DFT results

According to SevenNet-0 (machine-learned potential), Ni2Cu (I4/mmm) has a volume of 13.3 Å³/atom.
According to DFT-PBEsol, the bismuth ruthenium oxide BiRuO3 (R3c) (+3% biaxial strain in the (0001) plane) has a volume of 12.1 Å³/atom.
According to MACE-MPA-0 (machine-learned potential), Ag3Zn3Sn2 intermetallic (Pm) (+1% biaxial strain in the (010) plane) has a volume of 19.8 Å³/atom.
At the PET-OMat-S (machine-learned potential) level, Ru4Ge3C (R3) (+0.5% uniaxial strain along [0001]) shows a volume of 13.8 Å³/atom.
According to DFT-PBEsol, Li6SbBi (R-3m) (+0.5% biaxial strain in the (0001) plane) has a volume of 17.9 Å³/atom.
According to PBE+D3(BJ), WMoS2Te2 (P-6m2) (at 4 GPa) has a volume of 19.2 Å³/atom.
According to PET-OMAD-S (machine-learned potential), the indium aluminum arsenide In3AlAs4 (Cm) (-0.5% biaxial strain in the (001) plane) has a volume of 26.7 Å³/atom.
According to WC, Co2Ni2GeSi3 (Pm) (+2.4% biaxial strain in the (001) plane) has a volume of 12.4 Å³/atom.